Calculations on Ca3Al2O6 (tricalcium aluminate) (R3c) with HSE06 yield a magnetic moment of 0.00 μ_B/atom.
Calculations on Tb3CuO6 (P-1) (gap: HSE06, wavelength: 207, period: 100, width: 30, height: 150) with r2SCAN+U with the gap of HSE06, with independent particles yield an index of refraction of the film at 207 nm of 1.86 and an imaginary part of the film's refractive index at 207 nm of 0.61.
With r2SCAN+rVV10, we obtain for a (0001)-oriented TlSn2Se3 surface (P-3m1) a WF of 3.83 eV.
Calculations on chalcopyrite lithium indium telluride with r2SCAN with independent particles and HSE06's gap, at long wavelengths yield a static birefringence Δn (IPA) of 0.013 and a long-wavelength refractive index (IPA) of 2.54.
Calculations on Sr2AgTaO6 (P21/m) with HSE06 with spin-orbit coupling where it matters, averaged at 300 K, over all directions yield an avg. m_h* at the HSE06 level of 1.25 m_0.
Calculations on Cu3TaTe2S2 (Cmm2) with HSE06 yield a computed min. direct gap of 2.38 eV.
With PBEsol, we obtain for a (201)-oriented In4SbS8 surface (Cm) (remark: perhaps lowered by a distortion) a specific surface energy of 0.16 J m-2.
Calculations on Rb4Fe2O5 (C2/c) with r2SCAN+U yield a largest site-resolved magnetic moment of 3.60 μ_B, a saturation magnetization of 0.00 T and an E(lowest non-FM order) − E(FM) of -149 meV per magnetic atom.
Calculations on TaW (Cmmm) with r2SCAN yield a magnetic moment of 0.00 μ_B/atom.
With r2SCAN, we obtain for η-Ti3NiAl2N a shear elastic modulus of 135 GPa and a Young's modulus E of 323 GPa.
With PBEsol, harmonic, we obtain for perovskite calcium titanate (Pnma) a lowest Γ-point optical phonon frequency (PBEsol, negative if imaginary) of 33 1/cm, a PBEsol wavenumber of the highest mode at q = 0 with no LO-TO correction of 798 1/cm, a minimum phonon wavenumber over wave vectors that double the unit cell (DFT-PBEsol, negative when imaginary) of 62 1/cm, a largest imaginary phonon frequency from PBEsol (shown as negative, 0 if none) of 0 1/cm, a PBEsol highest phonon frequency ω_max of 798 1/cm and a PBEsol mean phonon frequency ⟨ω⟩ of 338 1/cm.
With r2SCAN, we obtain for HoPtAs (P63/mmc) a formation energy from the elements of -1.38 eV per atom.
With r2SCAN, we obtain for Tm4Ir7Ge6 (Im-3m) (remark: 4f moments left out) a magnetic moment of 0.00 μ_B/atom.
With HSE06, we obtain for rutile titanium dioxide a computed energy band gap of 3.44 eV. Measurements on it find a band gap of 3.1 eV (rutile, bulk).
With r2SCAN, from the optical spectrum, we obtain for Pd16B3 (C2/c) a plasma frequency of the conduction electrons of 4.80 eV.
With r2SCAN, we obtain for ScS (scandium monosulfide) (P6_3/mmc) a product λ⟨ω²⟩ of EPC constant and mean square phonon frequency in r2SCAN, with any SOC correction of 201 meV² and an Allen–Dynes logarithmic average frequency of 23.0 meV.
With MPB, on r2SCAN with the gap of HSE06, we obtain for stannite Cu2ZnSiTe4 (I-42m) (remark: the shortest wavelength that was tried) a shortest wavelength with anomalous dispersion in a waveguide of 1347 nm.
Calculations on TiSnO4 (Cmmm) with r2SCAN with independent particles and HSE06's gap yield an Abbe number V_d of 23.2, a variation of the optical absorption onset with polarisation of 0.46 eV, a high-frequency dielectric constant ε_∞ in the independent-particle approximation of 4.67, a maximum theoretical power conversion efficiency (PCE) of a solar absorber layer 500 nm thick of 0.1 % and a linear absorption coefficient at a wavelength of 589 nm of 0.00 per μm.
With r2SCAN, for the best-conducting or the mean polarisation, we obtain for WC-type VN (P-6m2) (remark: above a zero of ε1 at 0.24 eV that is too damped to count) a lowest plasmon energy ħω_p (highest-conductivity or averaged polarization) of 14.17 eV.
With r2SCAN+DMFT at 600 K with no U on the anions and a fixed double counting, we obtain for Mn7ZnN2 (P4/mmm) a visible light transmittance of a 10 nm metal film (DMFT) of 26 %, a band gap in the paramagnetic state (DMFT optics) of 0.0 eV, a ratio of DMFT to DFT optical spectral weight up to 0.5 eV of 68 %, a DMFT absorption coefficient at 5000 nm of 22.5 per μm, a DMFT-calculated reflectivity R at λ = 5000 nm of 80 % and an α_sol (flat surface, DMFT) of 41.9 %.
With r2SCAN, we obtain for Cu3In2 (P-3m1) a bulk elastic modulus of 100 GPa.
With Meep, on r2SCAN, we obtain for Ti2Bi (I4/mmm) a WGP extinction ratio at 248 nm of 32.0 dB and a pass-axis transmittance of the wire grid at 248 nm of 49 %.
With r2SCAN, we obtain for K2Zn3S4 (Ibam) a magnetic moment of 0.00 μ_B/atom.
With Boltzmann equation in r2SCAN+U, we obtain for MnTeO3 (manganese tellurite) (Pnma) a relative contribution of phonon coherences to the lattice thermal conductivity at 300 K (BTE, r2SCAN+U) of 19.00 % and an average frequency-normalised phonon broadening at 300 K from r2SCAN+U Boltzmann transport calculations of 4.30 %.